Computed values

| Formula | Space group | Case | Theory | Remark | Result |
|---|---|---|---|---|---|
| 2H-molybdenum diselenide | - | vanadium substitutional on Mo | DD-RSH-CAM | - | distance from the V atom to its nearest neighbour, Se (charge 0) 2.46 Å; displacement of the V atom from the lattice site (charge 0) 0.01 Å; distance from the V atom to its nearest neighbour, Se (charge -1) 2.47 Å; displacement of the V atom from the lattice site (charge -1) 0.01 Å |
| surface reaction HCOOH* → HCOO* + H* on the (110) face of molybdenum with 1.1 preadsorbed C6H5CH3 per nm² | - | A = 1.75 nm² | harmonic transition-state theory on rev-vdW-DF2 | this method missed its lab check on clean surfaces' barriers; any barrier to entering the layer is left out | log10 of the reaction probability per collision from the gas (300 °C, if the layer doesn't block it) 0.0 |
| AlN (wurtzite), Y content 16.7% of all cation sites, Y in alternate (0001) layers only | - | lowest unconstrained ferroelectric switching pathway identified for 48 f.u., Al40Y8N48 supercell, zero external stress | r2SCAN meta-GGA | not checked against measurements | switching barrier 68.1 meV per formula unit |
| h-boron nitride | - | Mg_B–N_B complex, at the measured lattice, charge +2, spin 1/2, about C1 symmetry, nucleus: N with 3 B at 1.44 to 1.46 Å, 2.41 Å from the atom with the most spin | r²SCAN on HSE06 geometries | in a test radical the isotropic part was over 25% off the all-electron value | isotropic ¹⁴N hyperfine coupling a 8.24 MHz; axial ¹⁴N hyperfine coupling b (A∥ = a + 2b) 3.02 MHz |
| adsorbate-free Cu(111) | - | reaction O2 → O* + O* (dissociative adsorption), surface supercell of 0.88 nm² | rev-vdW-DF2//r²SCAN+rVV10 | r2SCAN+rVV10 missed its lab check on barriers | activation barrier (from the adsorbed state) 0.11 eV; transition-state energy (relative to the separated reactants) -0.81 eV; reverse barrier 2.17 eV |
| adsorbed zinc cluster of 5 atoms on single-layer MoS2 | - | lowest-lying isomer found, unreacted with the support | DFT (PBEsol) | the same calculation in r2SCAN+rVV10 missed its lab check; a larger cell may hold a lower, longer shape | binding energy per atom against isolated adatoms (positive if bound) 0.38 eV; energy to detach one atom as an isolated adatom 0.55 eV; energy per atom relative to the bulk metal 1.05 eV; binding energy per atom against free atoms (positive if bound) 0.54 eV; energy to split into adsorbed clusters of 3 and 2 atoms 0.70 eV |
| amorphous In-Zn oxide (In:Zn = 1:2) | - | O atom (bonded to 4 Zn; 3.10 Å from the defect) at an O vacancy with one H 3.9 Å away (charge -1; as H on metal; the missing O was bonded to 1 In and 3 Zn; the metals nearest to the vacant site are In at 1.7 Å, Zn at 1.8 Å, In at 2.4 Å, In at 2.5 Å and Zn at 3.2 Å) | LAK on r²SCAN geometries | such values missed their lab check; a learned potential made the glass; it may ionize in a larger cell; metals trap two of the electrons, and in HSE06 such forms are almost never as stable as charge +1; includes a lasting rearrangement of the glass | quadrupole coupling C_Q of ¹⁷O -3.13 MHz |
| amorphous In-Ga-Zn oxide (In:Ga:Zn = 5:1:3) | - | O vacancy holding two H (charge +2) | r2SCAN meta-GGA | not checked against measurements; a learned potential made the glass; without the cell's charged background, about 0.2 eV higher per unit of positive charge; with the core hole its sign may differ; some sites include a lasting rearrangement of the glass | initial-state O 1s binding-energy shift (averaged over the O other than a hydroxyl's within 4 Å of the defect, relative to the same atoms without it, mean over 6 sites) 0.15 eV; initial-state O 1s binding-energy shift (averaged over the O other than a hydroxyl's within 4 Å of the defect, relative to the same atoms without it, lowest of 6 sites) 0.08 eV; initial-state O 1s binding-energy shift (averaged over the O other than a hydroxyl's within 4 Å of the defect, relative to the same atoms without it, highest of 6 sites) 0.22 eV |
| a-In-Zn-O (cation ratio In:Zn = 1:5) | - | Zn atom (bonded to 5 O; to 4 O without the defect; 3.75 Å from the defect) at interstitial H (charge -1; as H on metal; nearest metals Zn at 1.7 Å, Zn at 1.7 Å, Zn at 1.7 Å, Zn at 3.3 Å and Zn at 3.4 Å) | r2SCAN meta-GGA | not checked against measurements; a learned potential made the glass; usually not the lowest form at this charge; without the cell's charged background, about 0.2 eV higher per unit of positive charge; with the core hole its sign may differ | initial-state Zn 1s binding-energy shift (relative to its element's mean in the defect-free film) -0.25 eV; initial-state Zn 1s binding-energy shift (relative to the same atom without the defect) -0.18 eV |
| β-Ga2O3 | C2/m | P on O's site, on the O site with 3 Ga neighbours at a mean 1.87 Å, net spin 1 μB at charge +2 and 0 μB at charge +1, in a metastable form at charge +2 | r2SCAN meta-GGA | one charge is never the lowest (negative U); this method missed its lab check | transition level above valence band (+2/+1) 0.35 eV; transition level below conduction band (+2/+1) 2.67 eV |
| reaction Rh(CH2CHCHCH2)(Cp)* → Rh(Cp)* + CH2CHCHCH2* on Rh(111) precovered with 12.7 H per nm² | - | A = 1.57 nm² | harmonic transition-state theory on RPBE//rev-vdW-DF2 | no saddle was found on the path; may be too fast, as any rise to the separated fragments isn't counted | log10 of the reaction probability per collision from the gas (300 °C, if the layer doesn't block it) -16.5 |
| Si–H bond of the SiGe model cluster SiH(GeH3)2–H oxidized by aqueous H2O2 in the presence of NH3 | - | 3 extra waters included explicitly, relative to the preassociated etchant at 1 M, multistep oxidation path | r²SCAN-D4/SMD//B3LYP-D4 | this method missed its lab check; the change with temperature is unreliable | log10 of the Eyring rate per bond in s⁻¹ (80 °C, 1 mol/L of preassociated etchant) 1.5 |
| AlN(10-10) with coadsorbed OH (one on each surface Al) and H (one on each surface N) | - | etch step *Al + *NH + HCl(g) + H2O(g) → *Al-Cl + *NH-H + H2O(g) (HCl splitting its H-Cl bond over Al and NH, with H2O as the proton's relay), in-plane cell area of 0.93 nm² | r²SCAN+rVV10 | the saddle covers only a later part of the step; the surface is metastable, as it has a lower form | change in the cell's outward dipole (at the transition state, from the surface before the step) -0.15 e Å |
| isolated Zr atom on substrate-free 1H-WS2 single layer with a same-side S vacancy pair on nearest-neighbour sites of the upper face | - | as-landed position, atom supplied from below | r²SCAN+rVV10 | this method missed its lab check | height above the sheet's mid-plane -3.20 Å |
| structural model 2 of the Si(001)/SiO2 interface | - | Si dangling bond (backed by three Si, a model of the Pb1 centre) near the interface, 1.1 Å into the Si from interface 2, total charge 0, reaction: Si• + HF → Si-F + H | r²SCAN+rVV10 | one path at one site in one model; the released atom ends up bonded, not free; an end point may not be fully relaxed; the products have a lower arrangement; not checked against measurements | reverse barrier 1.46 eV; reaction energy (final less initial state) -0.17 eV |
| ZrSiO4 (zirconium silicate) | I41/amd | Ru_Zr | HSE06 hybrid DFT | - | emission width at 300 K (hole capture at charge -2) 0.62 eV |
| Pca2_1 Hf0.5Zr0.5O2 (100) slab in vacuum (6 cation layers) | - | polar c axis, layer-by-layer Hf/Zr ordering, 1 adsorbed NH3 per face per 26 Å² surface unit cell | r²SCAN+rVV10 | not checked against measurements; the bare film is only metastable; sensitive to the arrangement of H | change in ionisation energy from the bare film (from the bulk band edge, mean of both faces) -1.18 eV |
| the gas-phase abstraction NbH3Cp2 + CH3 → NbH2Cp2 + CH4 | - | - | ωB97X-D3(BJ) | - | activation entropy at 298 K and 1 bar (from separated reactants, doublet path) -124.6 J/(mol K); zero-point contribution to the activation enthalpy (from separated reactants, doublet path) 3.5 kJ/mol |
| GaN (gallium nitride) | - | Ca_Ga–Mg_Ga complex, charge -1, spin 1/2, about Cs symmetry, nucleus: N with 2 Ga at 1.93 Å, 1 Mg at 2.09 Å and 1 Ca at 2.23 Å, with the most spin | HSE06 hybrid DFT | - | principal ¹⁴N hyperfine value (smallest in size) -11.9 MHz; principal ¹⁴N hyperfine value (middle in size) -12.1 MHz; principal ¹⁴N hyperfine value (largest in size) 99.7 MHz; core-polarization part of the isotropic ¹⁴N hyperfine coupling -37.6 MHz |
| monoclinic HfO2 | P21/c | Sr on Hf's site next to W on Hf's site, in its lowest form at each charge | DD-r²SCAN | not checked against measurements | relaxation volume (charge 0) 7.3 Å³; slope of the formation energy with tensile biaxial strain in the (001) plane (charge 0) -171 meV/%; slope of the formation energy with tensile strain under uniaxial stress along [100] (charge 0) -65 meV/% |
| initially bare rutile GeO2(110), after adsorbing 1.9 HF per nm² | - | removal of one surface atom as H2O(g), 1.07 nm² cell | rev-vdW-DF2//r²SCAN+rVV10 | not checked against measurements; an upper bound; sensitive to the slab's thickness | removal energy (at the easiest site found, with any ligands taken from the surface) 3.51 eV |
| Mo2C (dimolybdenum carbide) | Pbcn | zirconium impurity atoms dissolved, rich limits from the elemental reference phases or the onset of spontaneous vacancy formation, neglecting secondary compound phases | PBEsol on r²SCAN geometries | the same calculation in r2SCAN missed its lab check | equilibrium activation energy of diffusion by Mo vacancies, from its most stable site (Mo-rich) 5.60 eV; equilibrium activation energy of diffusion by Mo vacancies, from its most stable site (C-rich) 5.30 eV |
| ordered AlSb0.75As0.25 | P-43m | B_i, chemically ordered alloy | r²SCAN+rVV10 with HSE06 band edges | a lower state may be missing; a charge may not be stable; such peaks were too low in GaN | emission peak if radiative (hole capture at charge 0) 0.53 eV |
| pristine monoclinic ZrO2(-111) | - | C atom (bonded to 2 C and F) of intact adsorbed hexafluorobutadiene, areal coverage of 0.75 per square nanometer | r²SCAN+rVV10 | at best metastable, as a reacted form is lower | shortest bond length C-C 1.33 Å; longest bond length C-C 1.43 Å; bond length C-F 1.41 Å; height above the adsorbate-free surface's top heavy atom 1.7 Å |